At the HSE06 ΔSCF on r2SCAN+rVV10 geometries level, an S atom (bonded to H and C, and to Zr of the surface; donating an H bond to O) of intact adsorbed BuSH on clean (1̄11)-oriented monoclinic ZrO₂ surface (coverage = 0.75/nm2) (remark: not checked against measurements; at best metastable, as a reacted form is lower) shows a core-level S 2p3/2 binding-energy shift (relative to S bonded to H and C in gaseous BuSH) of -0.68 eV. At the HSE06 ΔSCF on r2SCAN+rVV10 geometries level, an S atom (bonded to 2 H, and to Hf of the surface; donating 2 H bonds to O) of intact adsorbed H2S on hydroxylated monoclinic HfO2(001), with 7.6 bridging OH per nm² (coverage 0.95 per nm²) (remark: not checked against measurements) shows a core-level S 2p3/2 binding-energy shift (relative to S bonded to 2 H in gaseous H2S) of -1.31 eV. According to r2SCAN ΔSCF on r2SCAN+rVV10 geometries, an S atom (bonded to O and 2 Cl, and to Ir of the surface) of intact adsorbed SOCl2 on Ir(111), with a quarter layer of O in fcc hollows (2×2) (coverage 0.98 per nm²) (remark: not checked against measurements; at best metastable, as a reacted form is lower) has a core-level S 2p3/2 binding-energy shift (relative to S bonded to O and 2 Cl in gaseous SOCl2, after adding the adsorbate-free surface's work function) of -2.90 eV, an initial-state part of the S 2p3/2 shift (relative to S bonded to O and 2 Cl in gaseous SOCl2, after adding the adsorbate-free surface's work function) of 0.76 eV and a final-state (screening) part of the S 2p3/2 shift (relative to S bonded to O and 2 Cl in gaseous SOCl2, after adding the adsorbate-free surface's work function) of -3.66 eV. At the r2SCAN ΔSCF on r2SCAN+rVV10 geometries level, an S atom (in FS; bonded to F, and to 2 Ti of the surface) of reacted SF4 (split into FS (on Ti) and 3 × F (on Ti)) on clean TiN(100) (coverage = 0.86/nm2) (remark: not checked against measurements; other products may be lower) shows a core-level S 2p3/2 binding-energy shift (relative to S bonded to 4 F in gaseous SF4, after adding the adsorbate-free surface's work function) of -11.99 eV, an initial-state part of the S 2p3/2 shift (relative to S bonded to 4 F in gaseous SF4, after adding the adsorbate-free surface's work function) of -7.66 eV and a final-state (screening) part of the S 2p3/2 shift (relative to S bonded to 4 F in gaseous SF4, after adding the adsorbate-free surface's work function) of -4.33 eV. At the RPBE ΔSCF on r2SCAN+rVV10 geometries level, an S atom (bonded to H and C, and to 2 Rh of the surface) of intact adsorbed MeSH on clean Rh(111) (coverage = 1.01/nm2) (remark: not checked against measurements; at best metastable, as a reacted form is lower) shows a core-level S 2p3/2 binding-energy shift (relative to S bonded to H and C in gaseous MeSH, after adding the adsorbate-free surface's work function) of -0.36 eV. According to HSE06 ΔSCF on r2SCAN+rVV10 geometries, an S atom (bonded to H and C, and to Si of the surface) of intact adsorbed EtSH on bare Si0.5Ge0.5(100), with buckled dimers (p(2×2)) (coverage 0.82 per nm²) (remark: not checked against measurements; one random arrangement of the alloy) has a core-level S 2p3/2 binding-energy shift (relative to S bonded to H and C in gaseous EtSH) of -0.03 eV.